monoclinic CsRb2KAu2Bi2 in Pm was studied in PBEsol, where its polycrystalline shear wave velocity equals 0.965 km s⁻¹ and its θ_D from elastic constants equals 95.54 K.

V2Co3Ni in Cmmm (at 5 GPa) was studied in HSE06, where its minimum optical phonon frequency ω_min at the Γ point (imaginary modes negative) equals 115.1 cm^-1.